First-principles data

Y$_3$Zn$_2$Ga$_4$ in #12, Cd replacing Ga (next to 2 Ga and 1 Zn), site fraction 1/12 by r²SCAN+rVV10 => substitution energy E$_{sub}$ 0.84 eV
TiCoSi in #157, Rh replacing Si (next to 6 Co and 3 Ti), site fraction 1/9 by DFT-LDA (remark: doubtful: it includes the strain energy of another functional's geometry) => substitution energy E$_{sub}$ 2.04 eV
YPd$_2$Al in #194, Cd replacing Al, site fraction 1/8 by r2SCAN meta-GGA => substitution energy E$_{sub}$ 0.89 eV
Ti$_2$Si$_3$Nb$_2$C$_7$ in #8, Ta replacing Nb (site 2 of 2), site fraction 1/6 by HSE06 hybrid DFT (remark: doubtful: it includes the strain energy of another functional's geometry) => substitution energy E$_{sub}$ -0.19 eV
VRh in #123, Ag replacing vanadium, site fraction 1/16 by GGA-PBEsol => substitution energy E$_{sub}$ 1.36 eV
Ta$_2$Sn$_2$S$_7$Se in #156, P replacing S (site 1 of 7), site fraction 1/28 by r²SCAN+D3(BJ) => substitution energy E$_{sub}$ 2.15 eV
Pd$_5$CdP in #123, S replacing P, site fraction 1/4 by HSE06 hybrid DFT => substitution energy E$_{sub}$ 1.17 eV
MgSc$_2$Au$_4$Al in #166, Li replacing Mg, site fraction 1/4 by r2SCAN meta-GGA => substitution energy E$_{sub}$ 0.18 eV
hcp Fe in P63/mmc, Zr substituting for Fe, 1 in 36 by SevenNet-0 (machine-learned potential) => substitution energy E$_{sub}$ 0.01 eV
Ba$_2$AgZn$_3$In$_4$ in #21, Al replacing In (site 2 of 3), site fraction 1/12 by PET-MAD-S 1.6 (machine-learned potential) => substitution energy E$_{sub}$ 0.48 eV
LiMoS$_2$ in #2, Se replacing S (site 3 of 4), site fraction 1/24 by PET-OMat-S (machine-learned potential) => substitution energy E$_{sub}$ 0.47 eV
Sr$_5$Ag$_2$Zn in #69, Y replacing Sr (9-fold site), site fraction 1/20 by GGA-PBEsol => substitution energy E$_{sub}$ 0.47 eV
LaPd4Zn8 in C2/m, Ga substituting for Zn (14-fold site), 1 in 16 by TM (remark: doubtful: it includes the strain energy of another functional's geometry) => substitution energy E$_{sub}$ -0.37 eV
BaH$_4$O$_2$Br$_2$ in #15, N replacing O, site fraction 1/16 by HSE06 hybrid DFT => substitution energy E$_{sub}$ 4.45 eV
Mg9Si5 in P63/m, Pb substituting for Si (site 3 of 3), 1 in 10 by AM05 (remark: doubtful: it includes the strain energy of another functional's geometry) => substitution energy E$_{sub}$ 0.32 eV
TaNbWCo$_9$ in #5, vanadium replacing Nb, site fraction 1/4 by r2SCAN meta-GGA => substitution energy E$_{sub}$ 0.09 eV